Calculated properties

crystal & space group & system & method & remark & result \\
\hline
the gas-phase dissociative electron attachment e⁻ + Rh(thd) → Rh⁻ + thd & - & thd: 2,2,6,6-tetramethyl-3,5-heptanedionato & B2GP-PLYP-D3(BJ)//ωB97X-D3(BJ) & not checked against measurements; a ground state's spin is unsure; an atom's spin-orbit lowering may be too small & thermochemical threshold energy at 0 K 2.44 eV \\
a shorted capacitor of tetragonal (P4mm) PbTiO3 (001) between SrO-ended SrRuO3(001) electrodes & - & 17 cation planes thick, ending in TiO2, cubic perovskite SrRuO3 strained to fit the film, abrupt single-domain model, with Hf in place of all the outermost cations at its top interface, polarized away from the top interface & r2SCAN+rVV10 & not checked against measurements; carriers spilled into the film in r2SCAN+rVV10, so barriers and fields reflect a pinned band edge, not the interface & out-of-plane zero-field polarization of the structure in the film's middle 64.9 μC/cm² \\
CdF2(111) & - & reaction Cd* + 2 F* + Al(CH3)3(g) → Cd vacancy + CdF(CH3)(g) + AlF(CH3)2(g) at a top Cd atom (originally bonded to 7 F), 1.50 nm² cell & HSE06-D3(BJ)//r2SCAN+rVV10 & r2SCAN+rVV10 missed its lab check on which materials etch & overall reaction energy per atom removed 2.53 eV \\
4-layer MoS$_{2}$ nanosheet with AbA–BcB–AbA–BcB interlayer registry & - & stacking order: bottom → top, anions: uppercase & r2SCAN+rVV10 & not checked against measurements & valence band maximum relative to the vacuum above (at Γ) -5.564 eV; share of the valence band maximum on layer 1 from the bottom 10 %; share of the valence band maximum on layer 2 from the bottom 43 %; share of the valence band maximum on layer 3 from the bottom 37 %; share of the valence band maximum on layer 4 from the bottom 10 %; conduction band minimum relative to the vacuum above (at K) -4.442 eV \\
LaPd & Cmcm & - & r2SCAN & not checked against measurements & share of the Fermi surface area (open sheets) 97 %; share of the Fermi surface area (closed electron pockets) 3 % \\
O interstitial in a TaN(001)/monoclinic HfO$_{2}$(001)/TaN(001) stack & - & interface 1, 7.5 Å between the defect and the outermost electrode plane, in m-phase HfO$_{2}$, 7.5·10¹³ cm⁻² & r2SCAN & one site in one model; the defect moves or rebonds away from this site & charge state at the electrode's Fermi level 0.00 e; number of Bader electrons that the electrode gains from the defect 0.01; Bader charge of the O atom -1.36 e; length of the O atom's shortest bond, to Hf 2.05 Å \\
gas-phase reaction MoCpEt(CO)3 → MoCpH(CO)3 + C2H4 & - & - & transition-state theory on CCSD(T)//PBE0-D3(BJ) & not checked against measurements & log10 of the high-pressure rate constant in s⁻¹ (200 °C) -8.9; log10 of the high-pressure rate constant in s⁻¹ (300 °C) -4.9; log10 of the high-pressure rate constant in s⁻¹ (400 °C) -2.1 \\
4H-SiC & - & substitutional iron on the silicon site, 4H polytype, charge +2, spin 1, on the hexagonal site of Si, about C3v symmetry, nucleus: Si with 4 C at 1.87 to 1.92 Å, 3.11 Å from the atom with the most spin, mean of 9 alike & PBEsol on HSE06 geometries & may be spin-contaminated; the isotropic part lacks core polarization & isotropic ²⁹Si hyperfine coupling a -9.00 MHz; axial ²⁹Si hyperfine coupling b (A∥ = a + 2b) -1.59 MHz \\
hexagonal Co & P6$_{3}$/mmc, No. 194 & cleavage fracture on a (0001) plane decorated with Zr_Co substitutional defects, 1 Zr per 4 primitive in-plane unit cells (planar density 4.78 × 10¹⁴ cm⁻²), electrically neutral cell, fracture plane between layers initially 1.98 Å apart & PBEsol & this method missed its lab check & change in the relaxed work of separation per Zr atom (its segregation energy from the crystal to the new surface, negative if it embrittles) -1.20 eV; relative change in the relaxed work of separation (from the pure crystal's) -18.2 % \\
clean (101) surface of anatase TiO$_{2}$ with 0.9 O nm⁻² exchanged for Br at a ratio of 2 Br per O & - & reaction O(surface) + Br2(g) → 2 Br(surface) + 1/2 O2(g), surface area of 1.16 nm² per cell & rev-vdW-DF2//r2SCAN+rVV10 & not checked against measurements & mean reaction energy (from zero up to this coverage) 0.65 eV \\
Al$_{0.67}$Sc$_{0.33}$N in the flat-layer P6_3/mmc-type hexagonal structure (planarity imposed), 8.33% of cation sites occupied by B & - & Al$_{28}$Sc$_{16}$B$_{4}$N$_{48}$ SQS supercell, one configuration, coherent with wurtzite (0001) at -1% biaxial strain & HSE06 on r2SCAN+rVV10 geometries & not checked against measurements & energy relative to the wurtzite film 226.9 meV per formula unit \\
hcp-Ti(0001)/CsCl-type-RuAl(110) interface & - & listed bottom to top, common cell with 10:6 surface unit cells, peak strain 0.8%, successive crystals' close-packed directions rotated 19° & r2SCAN + Landauer transport & this method missed its lab check on sharp joins of pure metals; an idealized interface; may not be converged & specific resistance 3.74 fΩ m²; mean electron reflection probability (incident from the lower Ti) 69.7 %; mean electron reflection probability (incident from the upper RuAl) 84.9 %; Landauer conductance per area 0.2064 ×10¹⁵ S/m² \\
self-trapped-hole peroxide state (q = +2) in amorphous InGaZnO$_{4}$ quenched at 3 K/ps & - & location: within a few Å of O (VBM site), original bonds: Zn 1.89 Å, Zn 1.94 Å, Zn 1.99 Å, Zn 2.10 Å & r2SCAN & a learned potential made the glass; not checked against measurements, and a related check on crystals missed; a single hole may be bound too weakly; one site in one model; a lower form of another sort isn't counted; the holes would rather be in the valence band & effective correlation energy U -1.20 eV \\
tetragonal perovskite PbTiO$_{3}$ & - & substitutional molybdenum on the titanium site, atoms exchanged with reservoirs of the pure elements & r2SCAN with HSE06 band edges & not checked against measurements & formation energy with Fermi level in mid gap 3.65 eV; most stable charge with Fermi level in mid gap 2 e \\
SiI$_{3}$CH$_{3}$* → CH$_{3}$* + SiI$_{3}$* on Cu(111) & - & - & r2SCAN+rVV10//rev-vdW-DF2 & the same calculation in rev-vdW-DF2 missed its lab check; the path may rise further; only an estimate, as no saddle converged; further bonds break past the saddle & activation barrier from the adsorbed reactant 0.05 eV; energy of the transition state relative to the gas-phase reactant -1.09 eV \\
Ge–O cleavage reaction of GeH$_{3}$-OH with HF$_{2}$⁻ (solvent: water) & - & microsolvated by 3 extra waters, 1 mol/L etchant, associative route & LC-ωPBE-D3(BJ)/SMD//B3LYP-D4 & this method missed its lab check; the change with temperature is unreliable; rough, as its top isn't a saddle & log10 of the Eyring rate per bond in s⁻¹ (80 °C, 1 mol/L of etchant) 3.4 \\
free pair of neutral strontium and lanthanum atoms & - & energetically lowest electronic state obtained & scalar-relativistic r2SCAN & - & highest occupied orbital energy (2.4 Å apart) -2.67 eV; highest occupied orbital energy (2.6 Å apart) -2.79 eV; highest occupied orbital energy (2.8 Å apart) -2.76 eV; highest occupied orbital energy (3 Å apart) -2.67 eV \\
methyl-functionalized amorphous SiO$_{2}$ (model of SiOCH) with 2.8 Si-CH$_{3}$/nm² and 1.4 OH/nm² & - & MoO2Cl2 adsorbed on a full inhibitor layer of bis(dimethylamino)dimethylsilane (bound by SiMe2(NMe2)2 + H* → SiC4H12N* + C2H7N; 0.7 per nm²), 1.45 nm² supercell, gas pressure 10 Pa & transition-state theory on optB88-vdW//r2SCAN+rVV10 & not checked against measurements; one patch of a glass that a learned potential made; the slab may have a lower form; with estimated vibrations & log10 of the equilibrium fractional coverage by the intact molecule, ignoring reactions (400 °C) -8.6 \\
amorphous In-Ga-Zn oxide (In:Ga:Zn = 5:1:6) & - & Zn atom (bonded to 5 O; to 4 O without the defect; 3.67 Å from the defect) at an O vacancy (charge 0; the missing O was bonded to 4 In; nearest metals In at 1.5 Å, In at 2.1 Å, In at 2.2 Å, In at 2.6 Å and Zn at 3.7 Å) & LAK on r2SCAN geometries & such values missed their lab check; a learned potential made the glass & quadrupole coupling C_Q of ⁶⁷Zn -23.1 MHz \\
polar orthorhombic (Pca21) ZrO2 with Ca on 3.12% of the cation sites and compensating vacancies on 1.56% of the O sites & - & (111) film at 0% biaxial strain, one quasi-random Zr31CaO63 cell, single domain, axis 1 the long one and 3 along the polarization as counted from fluorite & r2SCAN & not checked against measurements & piezoelectric constant d33,f of a clamped film (along its normal) -2.57 pm/V \\
amorphous multicomponent oxide with In, Ga and Zn cations in a mole ratio of 3:1:1 & - & Ga atom (bonded to 4 O; 3.21 Å from the defect) at an O vacancy (charge 0; the missing O was bonded to 2 In and 2 Zn; nearest metals In at 1.7 Å, Zn at 2.1 Å, In at 2.2 Å, Zn at 2.6 Å and Ga at 3.2 Å) & r2SCAN & such values missed their lab check; a learned potential made the glass; the sign means little, as η is near 1 & quadrupole coupling C_Q of ⁷¹Ga 9.5 MHz; field-gradient asymmetry η 0.94 \\
the gas-phase reaction ScPh3 → ScPh2 + Ph & - & - & CCSD(T)//PBE0-D3(BJ) & not checked against measurements & bond dissociation enthalpy at 298 K 364.5 kJ/mol \\
polar Pca2₁ phase of Hf$_{0.5}$Zr$_{0.5}$O$_{2}$ with 6.25 cat.% Nb and N on 3.12% of anion sites & - & cell relaxed to zero stress, single Hf$_{15}$Zr$_{15}$Nb$_{2}$O$_{62}$N$_{2}$ SQS, all units switched together via the tetragonal structure & r2SCAN+rVV10 & this method missed its lab check; real films switch at far lower fields & intrinsic coercive field from the path's steepest slope (forward) 11.6 MV/cm; intrinsic coercive field from the path's steepest slope (backward) 13.8 MV/cm \\
dissociation of adsorbed Ir(CF$_{3}$C(O)CC(CF$_{3}$)O) into Ir* and CF$_{3}$C(O)CC(CF$_{3}$)O* on Ir(211) & - & - & optB88-vdW//rev-vdW-DF2 & this method puts whole depositions too far uphill & reaction energy (each species adsorbed separately) -0.06 eV \\